Calculated properties

Task: estimate the r2SCAN-D4/SMD//B3LYP-D4 result for aqueous-phase scission of the germanium–silicon bond in GeH(SiH₃)F-SiH₃ (a molecular model for SiGe) by the OH⁻ ion (1 M etchant, 3 more waters treated explicitly, associative channel) (remark: this method missed its lab check; the change with temperature is unreliable; ωB97M-V's barriers for Ge and SiGe are far above those from measured etch rates).
Answer: log₁₀(k_TST/s⁻¹) per bond (80 °C, [etchant] = 1 M) -3.5

Q: What does DLPNO-CCSD(T)/CBS//B3LYP-D4 plus ωB97M-V/SMD solvation give for aqueous-phase scission of the silicon–germanium bond in SiH₂(GeH₃)-GeH₃ (a molecular model for SiGe) by the OH⁻ ion (1 M etchant, no further explicit water, associative path) (remark: this method missed its lab check; the change with temperature is unreliable; with so few waters the barrier may be far off; ωB97M-V's barriers for Ge and SiGe are far above those from measured etch rates)?
A: The log₁₀(k_TST/s⁻¹) per bond (80 °C, [etchant] = 1 M) is 7.2.